DFT results

At the r2SCAN level, Ba4InTaO8 [Cmmm, no. 65] shows a theoretical minimum direct band gap of 3.96 eV and a bandgap calculated with spin–orbit coupling (SOC) of 3.90 eV.

According to r2SCAN, Zn3Sb4O6F6 [I-43m, no. 217] has a powder SHG coefficient of 1.06 pm/V, a largest nonlinear optical coefficient d with fundamental and second harmonic polarised in the same direction of 1.44 pm/V, a real part of the refractive index of 1.863 and a Miller's delta of 0.070 pm/V.